DFT results

## SnZrSc (P4/nmm)
r2SCAN results
shear modulus: 35 GPa
Young's modulus: 93 GPa

## Mo2Ta5 (I4/mmm)
r2SCAN results
shear modulus: 51 GPa
Young's modulus: 143 GPa